First-principles data

r²SCAN+rVV10 run on a shorted capacitor of polar (Pca21) HfO2 (001) between Co-ended CoSi2(001) electrodes, 8 cation planes thick, fluorite-type CoSi2 strained to fit the film, abrupt single-domain model, polarization counted from cubic fluorite, polarized from bottom to top, with one O moved from the film's outermost layer into the electrode at the top interface, one per 52 Å², neutral cell (remark: not checked against measurements; the electrode is strained by up to 5.6%) finished: vacancy–O NN distance in the optimized structure = 2.34 Å, vacancy–Hf NN distance in the optimized structure = 1.91 Å, vacancy–Co NN distance in the optimized structure = 1.67 Å, relaxed distance from the displaced O to its nearest Si neighbor = 1.69 Å, relaxed distance from the displaced O to its nearest Co neighbor = 1.86 Å